Simulation summary

With RPBE on rescaled r2SCAN geometries, we obtain for the V_Pt–Ar complex in PtAl2 (Fm-3m) (Ar coordinated by 8 Al, vacancy formation energy included, Ar referenced to Ar gas and removed Pt to elemental Pt) (remark: not checked against measurements) a solution energy E_sol excluding zero-point energy of 6.42 eV and an energy of solution corrected for zero-point vibrations using r2SCAN frequencies of 6.44 eV.

Calculations on amorphous NbN with one added Na atom (initial guess: largest voids, structure relaxed, mean across sites) with PBEsol on r2SCAN geometries (remark: not checked against measurements; a learned potential made the glass; an estimate, as the glass settled further at some sites; the glass settled further at some sites) yield an E_sol vs. bulk Na of 1.02 eV.

Calculations on an extra In atom in amorphous Y2O3 (charge +3, Fermi level at mid-gap, mean over cells' lowest sites) with HSE06 on r2SCAN geometries (remark: not checked against measurements; a learned potential made the glass) yield an E_sol vs. isolated In atom of -2.41 eV.

With DD-PBE0 on r2SCAN geometries, we obtain for an additional Sn atom in carbon-doped oxide (SiCOH) with one methyl per Si atom (charge state 0, ground-state site in each structural model, averaged over models) (remark: not checked against measurements; the glass is a bond-switching model) an E_sol vs. isolated Sn atom of -0.61 eV.